compound  system  method  result
gaseous WCl5(OMe2)  name: pentachloro(dimethyl ether)tungsten  ωB97X-D3(BJ)  highest Cl Hirshfeld spin population 0.08; Hirshfeld spin population on the dimethyl ether ligand 0.02
gaseous ZrCl3(dmp)⁺  doublet, cation of: trichloro(3-dimethylaminopropyl)zirconium  ωB97X-D3(BJ)  highest Cl Hirshfeld spin population 0.04; Hirshfeld spin population on the 3-dimethylaminopropyl ligand 0.83
gaseous ZrCl3Br⁺  doublet, cation of: bromotrichlorozirconium  ωB97X-D3(BJ)  highest Cl Hirshfeld spin population 0.33; Hirshfeld spin density on Br 0.67
gaseous InCl3(CO)⁺  doublet, cation of: carbonyltrichloroindium  ωB97X-D3(BJ)  highest Cl Hirshfeld spin population 0.50; Hirshfeld spin population on the carbonyl ligand 0.00